First-principles data

compound	symmetry	system	theory	remark	total magnetic moment per atom [μ_B/atom]	observed
Cu<sub>2</sub>GdSi<sub>2</sub>(100) slab	I4/mmm	5.9 Å film	DFT-PBEsol	-	1.4	-
Mn<sub>3</sub>Ni<sub>2</sub>Re<sub>3</sub>Si<sub>8</sub>Y<sub>4</sub>	I-42m	-	hybrid DFT (HSE06)	-	0.6	-
CoFe<sub>2</sub>Mn<sub>2</sub>	Fmmm	-	WC	-	1.6	-
CeCuOS	P4/nmm	-	DFT-PBEsol	-	0.2	-
Fe<sub>2</sub>Pd<sub>8</sub>Sb(100) slab	C2/m	13.3 Å film	hybrid DFT (HSE06)	-	0.8	-
Mn3Pt2Ni5	Pmmm	-	HSE03	-	1.7	-
CuGaMn(10-10) slab	P-62m	14.1 Å film	hybrid DFT (HSE06)	-	1.4	-
CuNiO<sub>2</sub>(100) slab	C2/m	9.7 Å film	hybrid DFT (HSE06)	doubtful	0.2	-
BaFe2H6	P6/mmm	-	HISS	-	0.6	-
MnNi<sub>2</sub>W	I4/mmm	-	DFT (r2SCAN)	-	0.6	-
Fe<sub>2</sub>Si<sub>4</sub>Zr<sub>3</sub>	-	(010) slab, about 8 Å thick (on the ordered crystal's own axes), with Mn for the outermost Fe	hybrid DFT (HSE06)	-	0.7	-
Hf<sub>2</sub>O<sub>8</sub>TiW(010) slab	Imm2	10.1 Å film	DFT (r2SCAN)	doubtful	0.1	-
B2 CoSc(110) slab	-	6.5 Å film	PBEsol+SOC	doubtful	0.0	-
BiFeO<sub>3</sub>	R-3c	-	MS-PBEl	-	1.0	BiFeO3 (perovskite): saturation moment per atom 0.01 μB (in a saturating field, 5 K, weak ferromagnetism of canted antiferromagnet, epitaxial film, SQUID magnetometry)
FeSn<sub>2</sub>Y<sub>6</sub>(10-10) slab	P-62m	20.9 Å film	hybrid DFT (HSE06)	-	0.1	-
Al<sub>4</sub>Co<sub>3</sub>(11-20) slab	R3m	5.4 Å film	HISS	-	0.8	-
MoGa2SbO8	Cmmm	-	DFT-PBEsol	not the ground state; doubtful: two programs disagree under PBEsol	0.0	-
MnRh2Si	Fm-3m	-	DFT (LDA)	-	1.1	-
CoCu(11-20) slab	R-3m	3.7 Å film	r2SCAN+rVV10	-	1.0	-
Fe<sub>2</sub>Pd<sub>6</sub>V	Fmmm	-	MS0	doubtful	0.7	-
CoFe<sub>6</sub>Ni	P4/mmm	-	DFT (r2SCAN)	-	2.4	-
SiU	Pnma	-	PBEsol+SOC	-	0.5	-
In<sub>5</sub>LaMn	P4/mmm	-	DFT-PBEsol	-	0.4	-
Y3Co2Ni	P4/mmm	(110) surface, 7.0 Å film	r2SCAN+rVV10	-	0.2	-
AgCr<sub>2</sub>S<sub>4</sub>(001) slab	C2/m	15.8 Å film	DFT (r2SCAN)	-	0.7	-
Cl<sub>6</sub>K<sub>2</sub>Pu	C2/m	-	BEEF-vdW	-	0.4	-
Co<sub>2</sub>Cu<sub>2</sub>Ni	C2/m	-	hybrid DFT (HSE06)	doubtful: it relaxed to a cell whose proportions differ from the given one's by over 8%	1.0	-
Co<sub>3</sub>Ga<sub>2</sub>	P4/mmm	-	hybrid DFT (HSE06)	doubtful: the cells may be in different spin or electronic states, so their differences needn't come from the stated change	0.7	-
CuNi(100) slab	Pnma	7.0 Å film	HSEsol	-	0.4	-
AlIr<sub>4</sub>	-	(100) slab, about 9 Å thick ({310} on the underlying cubic axes), with Co for the outermost Ir	hybrid DFT (HSE06)	-	0.4	-
AgO<sub>6</sub>V<sub>2</sub>(100) slab	P-1	13.8 Å film	PBEsol+U	-	0.1	-
H<sub>2</sub>KNiO<sub>5</sub>P(100) slab	Pmn2<sub>1</sub>	5.5 Å film	HISS	-	0.2	-